Calculated properties

[DFT (r2SCAN)] orthorhombic MgZrIn in Amm2: interband ε2 (3 eV) = 16, interband ε2 (5 eV) = 9.5
[DFT (r2SCAN)] tetragonal VRh₅Zn₄ in P4/mmm: nearest neighbours (Rh–Zn) = 2.56 Å, nearest neighbours (V–Rh) = 2.57 Å
[DFT (r2SCAN)] tetragonal ScNi₄P₃ in P4/mmm: absorption of a small sphere in water (400 to 700 nm) = 16 μm²/μm³, absorption of a small sphere in water (700 to 1350 nm) = 8.4 μm²/μm³
[r²SCAN+rVV10] orthorhombic Cs₃FeSe₃ in Cmce: density = 4.46 g/cm³
[DFT (r2SCAN)] trigonal MgGeP in P3̄m1: states at the Fermi level = 0.056 per eV per atom
[DFT (r2SCAN)] La2RuCuC in P4/mmm (remark: metallic, and in good metals electrons carry most of the heat): bulk over shear modulus = 2.64, longitudinal sound speed = 4.56 km/s, transverse sound speed = 2.29 km/s, mean sound speed = 2.56 km/s, Debye temperature = 274 K, minimum lattice thermal conductivity = 0.65 W/(m K)
[r²SCAN+rVV10 shifted to the HSE06 gap] triclinic PdS₆Br₂ in P1̄: calculated onset above band gap = 0.31 eV, onset of direct absorption at 10 per μm = 3.10 eV, direct absorption at 589 nm = 0.021 per μm, efficiency of an ideal solar cell 0.5 μm thick by direct absorption = 13.7 %
[DFT (r2SCAN)] tetragonal Co₂NiPd in P4/nmm: log moment slope with log volume = 0.47, hydrostatic bulk modulus = 199 GPa
[r²SCAN+rVV10] orthorhombic CuMnSn₂Te₅ in Cmc2₁: mean Bader basin volume (Cu) = 15.4 Å³, mean Bader basin volume (Mn) = 12.9 Å³, mean Bader basin volume (Sn) = 25.4 Å³, mean Bader basin volume (Te) = 34.7 Å³
[r²SCAN+rVV10] monoclinic Au₃Sn₂Bi₂ in C2/m: permittivity at 633 nm (ε1) = -19, permittivity at 633 nm (ε2) = 26
[r²SCAN+U] Ag2CuPtO4 in P2/m: volume = 13.1 Å³/atom
[DFT (r2SCAN)] monoclinic Sn₅F₁₂ in P2₁/c: elastic constant (C44) = 9.8 GPa, elastic constant (C55) = 13.4 GPa, elastic constant (C66) = 14.0 GPa, elastic constant (C15) = 14.0 GPa, elastic constant (C25) = 3.7 GPa, elastic constant (C35) = -0.4 GPa
[r²SCAN with spin–orbit coupling] tetragonal PN₄H₈At in P4/nbm: valence spin splitting = 0.00 meV, valence spin splitting coefficient α = 0.00 eV Å, conduction spin splitting = 0.00 meV, conduction spin splitting coefficient α = 0.00 eV Å
[DFT (r2SCAN)] tetragonal Ca₂AuSn in P4/mmm: absorption of a small sphere in water (400 to 700 nm) = 31 μm²/μm³, absorption of a small sphere in water (700 to 1350 nm) = 3.9 μm²/μm³
[DFT (r2SCAN)] orthorhombic ordered K₀.₅Na₀.₅C in Pnma: electrons per atom (filled shells, K 3p) = 6.0, band centre from the valence band top (filled shells, K 3p) = -12.76 eV, electrons per atom (filled shells, C 2p) = 3.3, band centre from the valence band top (filled shells, C 2p) = -1.28 eV
[DFT (r2SCAN)] tetragonal TiNiRhSn in I4̄m2: resistivity times mean free path along worst axis = 97.7 ×10⁻¹⁶ Ω m², spin polarisation of current = -49 %
[r²SCAN+rVV10] Sc2At2Cl in C2/m: field gradient Vzz (Cl) = -2.69 ×10²¹ V/m², field gradient's asymmetry (Cl) = 0.44, quadrupole coupling size (Cl) = 5.31 MHz, highest NQR line (Cl) = 2.74 MHz
[DFT (r2SCAN)] tetragonal FeCu₃ in P4/mmm: magnetic moment = 0.00 μB/atom
[DFT (r2SCAN)] orthorhombic Ti₅NbRu₆ in Immm: electrons per atom (filled shells, Ti 3d) = 2.7, band centre from the Fermi level (filled shells, Ti 3d) = -2.94 eV, electrons per atom (filled shells, Nb 4d) = 4.1, band centre from the Fermi level (filled shells, Nb 4d) = -3.63 eV, electrons per atom (filled shells, Ru 4d) = 7.4, band centre from the Fermi level (filled shells, Ru 4d) = -3.32 eV
[r²SCAN+U] monoclinic Na₃Cr(PO₄)₂ in C2/m: hole mass (along a) = 3.0 m_e, hole mass (along b) = 6.8 m_e
[r²SCAN+U] tetragonal Cs₂CoF₄ in I4/mmm: formation energy = -2.74 eV/atom
[DFT (r2SCAN)] orthorhombic Sc₆CoRu₅ in Immm: bulk modulus = 137 GPa
[r²SCAN+rVV10] K2Sn2S3 in I213: calculated least direct gap with spin-orbit coupling = 1.05 eV
[DFT (r2SCAN)] orthorhombic NbMoNi₆ in Pmm2: colour CIELAB (L*) = 83, colour CIELAB (a*) = 1, colour CIELAB (b*) = -3, colour CIELAB (C*) = 3
[DFT (r2SCAN)] hexagonal NdCuSn in P6₃mc: states at the Fermi level per eV per atom of its element (Nd 5d) = 0.28, states at the Fermi level per eV per atom of its element (Cu 3d) = 0.042, states at the Fermi level per eV per atom of its element (Sn 5s) = 0.002, states at the Fermi level per eV per atom of its element (Sn 5p) = 0.083
[DFT (r2SCAN)] monoclinic Li₄ZrIrO₆ in C2: energy above hull = 39 meV/atom, cohesive energy = 5.23 eV/atom, density = 5.91 g/cm³, formation energy with spin-orbit coupling = -2.231 eV/atom, cohesive energy with spin-orbit coupling = 5.17 eV/atom
[r²SCAN+U] monoclinic Co₃NbO₈ in Cc: shear modulus = 69.5 GPa, Young's modulus = 179 GPa, Poisson ratio = 0.29, density = 5.29 g/cm³, hydrostatic bulk modulus = 140 GPa, universal anisotropy index = 0.17
[DFT (r2SCAN)] cubic V₆NiIr in Pm3̄: mean Bader basin volume (V) = 10.9 Å³, mean Bader basin volume (Ni) = 16.1 Å³, mean Bader basin volume (Ir) = 22.3 Å³
[r²SCAN+rVV10] orthorhombic LiUPuSe₄ in Imma: site moments (U) = 2.06 μB, site moments (Pu) = 4.77 μB
[r²SCAN+rVV10] orthorhombic C₆H₆MnO₆S in Pnma: electrons per atom (filled shells, Mn 3d) = 5.2, band centre from the valence band top (filled shells, Mn 3d) = -1.65 eV, electrons per atom (filled shells, H 1s) = 0.5, band centre from the valence band top (filled shells, H 1s) = -7.83 eV, electrons per atom (filled shells, C 2p) = 2.3, band centre from the valence band top (filled shells, C 2p) = -5.72 eV
[DFT (r2SCAN)] orthorhombic ZrTi₂ in Cmcm: permittivity at 633 nm (ε1) = -3.5, permittivity at 633 nm (ε2) = 29
[DFT (r2SCAN)] monoclinic Ba₃Mg₇Pt₄ in C2/m: plasma frequency = 3.08 eV, rms Fermi velocity = 4.70 ×10⁵ m/s, resistivity times mean free path = 26.1 ×10⁻¹⁶ Ω m², lowest plasma frequency = 2.62 eV, highest plasma frequency = 3.39 eV, resistivity times mean free path along best axis = 21.7 ×10⁻¹⁶ Ω m²